{"formula": "V_O defect in the interface region of GeO2 on Ge(001)", "case": "5.1 Å into the amorphous GeO2 from interface 2, total charge 0, reaction: Ge-Ge + HF → Ge-F + H-Ge", "xc": "HISS", "remark": "one path at one site in one model; may include a change elsewhere in the stack; not checked against measurements", "initial-state energy relative to the isolated neutral site and gas-phase HF [eV]": -0.38, "transition-state energy relative to the isolated neutral site and gas-phase HF [eV]": 0.78, "E_FS − E(site⁰) − E(HF, gas) [eV]": -1.56}